Formula  Case  Theory  Remark  Result
dried non-crystalline SiO2 with strained, surface-exposed Si and free OH at an areal density of 1.4 nm⁻²  surface O atom (bonded to Si, and to Al of the adsorbate; 1.8 Å below the adsorbate-free surface's top heavy atom) beside reacted AlMe2(OiPr) (inserted into a surface Si-O bond), adsorbed at an areal density of 0.69/nm²  r2SCAN ΔSCF on r2SCAN+rVV10 geometries  its lab check passed, but had no case like this; one small patch, and a learned potential made the glass; the surface is metastable, as it has a lower form; other products may be lower  O 1s core-level binding energy (CLBE, from the surface's pre-adsorption vacuum level, aligned to one measured peak) 536.69 eV; O 1s core-level shift with respect to the substrate line -1.48 eV; initial-state contribution to the O 1s core-level shift relative to the substrate peak -1.16 eV; relaxation contribution to the O 1s chemical shift with respect to the substrate peak -0.32 eV
hydroxylated monoclinic HfO2(-111), with 2.3 terminal OH and 2.3 bridging OH per nm²  surface O atom (bonded to 2 H and Hf; donating an H bond to Br; 0.4 Å above the adsorbate-free surface's top heavy atom) beside reacted HBr (split into Br (on Hf) and H (on O)), coverage 0.76 per nm²  PBEsol ΔSCF on r2SCAN+rVV10 geometries  its lab check passed, but had no case like this; other products may be lower  O 1s core-level binding energy (CLBE, from the surface's pre-adsorption vacuum level, aligned to one measured peak) 538.48 eV; O 1s core-level shift with respect to the substrate line 3.13 eV